| crystal | system | theory | remark | energy of the same dissociation (from the separated reactants to its lowest product found, which may be bonded otherwise than in the equation) [eV] |
|---|---|---|---|---|
| fluorinated wurtzite ZnO(0001), with 5.6 bridging F per nm² | etch step *ZnF + HCl(g) → *ZnF-Cl + H (on 1 F) (HCl splitting its H-Cl bond), site with one O initially coordinated to four Zn (1.94, 2.01, 2.04, 2.05 Å), 1.08 nm² surface cell | RPBE//r2SCAN+rVV10 | not checked against measurements; other bonds change too; the polar slab has an unscreened field | -0.66 |
| fluorinated anatase TiO2(001), with 4.7 terminal F per nm² | etch step HCl(g) → Cl (on 1 Ti) + H (on 1 O) (HCl splitting its H-Cl bond, starting over Ti and O), 1.28 nm² surface cell | ωB97M-V//r2SCAN+rVV10 | not checked against measurements; other bonds change too | -0.70 |